compound; space group; system; method; remark; calculated max. energy gap near E_F [eV]; calculated HOMO-LUMO energy gap ΔE_HL [eV]
K₂ScBiTe₄; P2/m, No. 10; Se_Te (next to 2 Bi, 3 K and 1 Sc), 1 in every 16 substituted; HSE06 hybrid DFT; -; 2.087; 2.087
MgCd₂SeTe₂; Cm, No. 8; neutral Mg_Cd (site 3 of 4), simulation box of 36 atoms; HSE06 hybrid DFT; -; 1.920; 1.920
MgPb₃S₄; R-3m, No. 166; neutral Vac_Pb (site 2 of 2), simulation box of 32 atoms; r2SCAN meta-GGA; -; 0.783; 0.000
MnNiSe₂O₈; P-3m1, No. 164; neutral Mn_Se, simulation box of 36 atoms; PBEsol+U; "not the ground state; doubtful: the run may have ended in a false, metastable or unconverged electronic or spin state"; 0.762; 0.000
Ba₂CdSe₂F₂; P-4m2, No. 115; O_F (site 1 of 2), 1 in every 8 substituted; DFT (PBEsol); -; 1.977; 0.000
MgHg₂Zn₃Te₆; P3m1, No. 156; -; HSE06 hybrid DFT; -; 1.135; 1.135
AgIn4AlSe8; P-42m; -; DFT (PBEsol); -; 0.369; 0.369
CsYIn₂Cl₆; R3, No. 146; -; DFT-LDA; -; 3.208; 3.208